DFT-r2SCAN predicts that Hf4Zr3C2N5 in No. 107 has a ΔEf of -1.73 eV per atom.

DFT-HSE06 gives Hf2InN (11-20) in No. 160 (6.4 Å film) a density of states within about 0.2 eV of the Fermi energy of 0.389 states/eV per atom.

DFT-HSE06 gives Zr4ZnGaC2 in No. 187 (remark: doubtful: it includes the strain energy of another functional's geometry) a ΔEf of -0.74 eV per atom.

DFT-r2SCAN predicts that orthorhombic perovskite YGaO3 (100) (11.1 Å film) has an electron affinity (EA) of 3.11 eV.

DFT-HSE06 predicts that Zn substituting for Al (site 1 of 3) in WAl5 in P6322 (1 in 40) has a density of states within about 0.4 eV of the Fermi energy of 0.139 states/eV per atom.

DFT-PBEsol predicts that the (110) surface of Zr3TiRh4 in P4/mmm (8.8 Å film) has a density of states within about 0.2 eV of the Fermi energy of 0.907 states/eV per atom.

vdW-DF2 predicts that Sc2PBi in No. 194 has a density of states within about 0.4 eV of the Fermi energy of 0.491 states/eV per atom.

DFT-HSE06 predicts that germanium incorporated on the titanium sublattice in 1T-TiSe2 (1 in 9) (remark: doubtful: it includes the strain energy of another functional's geometry) has an energy of substitution of 3.91 eV.